1. bare (-111) surface of monoclinic ZrO₂, surface Zr atom (bonded to 5 O, and to Cl of the adsorbate; 1.0 Å below the adsorbate-free surface's top heavy atom; one of 2 alike) beside the adsorbed product of the step SiCl3* → SiCl2* + Cl* (earlier: Si2Cl6 dissociates at its bond to SiCl3; SiCl3 = trichlorosilyl), areal coverage of 0.75 per square nanometer: r²SCAN ΔSCF on r²SCAN+rVV10 geometries (remark: its lab check passed, but had no case like this; the product may have lower forms; less sure for a transition metal in a compound) E_B(Zr 3d5/2) − E_B(substrate Zr 3d5/2) 0.27 eV, Zr 3d5/2 BE shift from the substrate line (initial-state part only) 0.17 eV, final-state contribution to the Zr 3d5/2 core-level shift relative to the substrate peak 0.10 eV